Formula	Space group	Case	Functional	Remark	Result
Li2MgHgF6	R3	+1% uniaxial strain along [0001]	HSE06 hybrid DFT	-	computed smallest direct gap 5.090 eV
CoNbGe	No. 186	-	DFT (PBEsol)	-	volume 14.2 Å³ per atom
Ni2ZrSi2	No. 139	biaxially strained by -2.25% in the (110) plane, cell otherwise fixed	HSE06 hybrid DFT	without LO-TO splitting	top optical phonon 533 cm⁻¹
Al3In3P5As	No. 8	-	PBEsol+D3	-	computed smallest direct gap 1.457 eV